- SnGe3C2 (space group P3m1): HSE (remark: doubtful: it includes the strain energy of another functional's geometry) formation enthalpy 0.68 eV/atom
- Pd$_5$Zn$_4$Zr (space group #123): r²SCAN formation enthalpy -0.61 eV/atom
- AsCd$_2$Ge$_2$P$_3$ (space group #5): r²SCAN+rVV10 (remark: doubtful: it includes the strain energy of another functional's geometry) formation enthalpy -0.14 eV/atom
- FO$_4$PW (space group #15): GGA-PBEsol formation enthalpy -2.03 eV/atom
- Sc4P2SbAsO16 (space group Immm): SevenNet-0 (machine-learned potential) formation enthalpy -2.35 eV/atom
- AsCoO$_4$ (space group #12): LDA (remark: doubtful: it includes the strain energy of another functional's geometry) formation enthalpy -1.31 eV/atom
- As$_2$HfMn (space group #164): r²SCAN formation enthalpy -0.82 eV/atom
- Zr2SO3I4 (space group P1): SevenNet-l3i5+D3(BJ) (machine-learned potential) formation enthalpy -1.39 eV/atom